Simulation summary

r2SCAN meta-GGA predicts that MgSrSe2 in R-3m has a unit cell dimension a of 4.154 angstrom and a c-axis length of 20.38 angstrom.
HSE06 hybrid DFT gives a (11-20)-oriented Fe2LaSi surface in R-3m (film thickness 6.1 Å) a net spin moment of 1.3 μB/atom.
r2SCAN meta-GGA gives a (110)-oriented Ag7Pt3 surface in Pmm2 (film thickness 6.9 Å) a calculated bandgap energy of 0.0 eV.
GGA-PBEsol predicts that neutral antisite Zn on the Al sublattice in AlZn2Ba in R-3m (calculated in a cell of 32 atoms) has a D(E) averaged from about 0.4 eV below to about 0.4 eV above EF of 0.636 states/eV per atom.
HSE06 hybrid DFT predicts that neutral antisite Ag on the Sc sublattice in AgIrSc2 in Fm-3m (calculated in a cell of 32 atoms) has a D(E) averaged from about 0.4 eV below to about 0.4 eV above EF of 0.460 states/eV per atom.
vdW-DF2 predicts that a (110)-oriented HfCu2Se2Te surface in C2/m (film thickness 11.5 Å) (remark: doubtful: it includes the strain energy of another functional's geometry) has a surface energy γ of 0.4 J m-2.
r²SCAN+D4 gives a (11-20)-oriented Cu2CaS2 surface in P-3m1 (film thickness 15.4 Å) a calculated Eg (direct) of 1.598 eV.
GGA-PBEsol gives Ag5AuGe2 in Amm2 a D(E) averaged from about 0.4 eV below to about 0.4 eV above EF of 0.301 states/eV per atom and a mixing energy relative to Ag3Ge and Au3Ge in the P63/mmc structure of -11.96 meV per atom.
r2SCAN meta-GGA gives a (11-20)-oriented Au2MgCa surface in R-3m (film thickness 4.7 Å) a mean nearest-neighbour distance of 2.761 angstrom, a slab thickness between the outermost nuclei of 2.962 angstrom and a minimum interatomic distance of 2.719 angstrom.
HSE06 hybrid DFT gives Se substituting for O (site 3 of 6) in ZnIn2VO6 in P1 (1 in 18) a substitution energy E_sub of 3.2 eV.
optB88-vdW predicts that AlSCl in P2_1/m has a calculated max. energy gap near EF of 3.814 eV and a calculated gap between the highest occupied and lowest unoccupied levels of 3.814 eV.
HSE06 hybrid DFT gives a neutral Rh vacancy defect in RhZr2Mg in P4mm (calculated in a cell of 32 atoms) a D(E) averaged from about 0.4 eV below to about 0.4 eV above EF of 0.461 states/eV per atom.
HSE06 hybrid DFT predicts that Zn4STeSe2 in Pm has a median energy of optical excitations of 6.378 eV.
r2SCAN meta-GGA gives Al4ZnIr5 in P4/mmm a D(E) averaged from about 0.2 eV below to about 0.2 eV above EF of 0.121 states/eV per atom.
r2SCAN meta-GGA predicts that the (010) surface of Hf4RhPd in Cmmm (10.5 Å film) has a work function φ of 4.3 eV.
GGA-PBEsol gives a (110)-oriented Al5Cu2Ni2Ru surface in P4/mmm (film thickness 8.4 Å) a D(E) averaged from about 0.2 eV below to about 0.2 eV above EF of 0.427 states/eV per atom.
SOGGA gives Ti substituting for Ca in CaCo3Ga2 in P6/mmm (1 in 6) (remark: doubtful: it includes the strain energy of another functional's geometry) a substitution energy E_sub of 0.1 eV.
r2SCAN meta-GGA predicts that a (100)-oriented RhCaGeSi2 surface in I4mm (film thickness 8.3 Å) has a work function φ of 4.0 eV.
DD-r²SCANH predicts that substitutional H on the O site (site 2 of 3) in Mo2Ag6O7F3Cl in P3m1 (1 in every 14 substituted) (remark: doubtful) has a calculated max. energy gap near EF of 3.018 eV.
r2SCAN meta-GGA gives a (010)-oriented HgAg2GeS3Te surface in Cm (film thickness 8.0 Å) a surface energy γ of 0.2 J m-2.
HISS gives a sheet of MnS2O6F2 in P-3 (2 layers) a calculated bandgap energy of 7.3 eV.
GGA-PBEsol gives a (010)-oriented Co2IrCr surface in Cmcm (film thickness 8.8 Å) (remark: doubtful) a net spin moment of 0.1 μB/atom.
r2SCAN meta-GGA gives a (100)-oriented Pd3Pt4Ir surface in I4/mmm (film thickness 5.8 Å) a calculated bandgap energy of 0.0 eV.
HSE06 hybrid DFT predicts that substitutional Au on the Mg site in Pb5Mg2Se7 in P-1 (1 in every 4 substituted) has a calculated max. energy gap near EF of 0.790 eV and a calculated gap between the highest occupied and lowest unoccupied levels of 0.000 eV.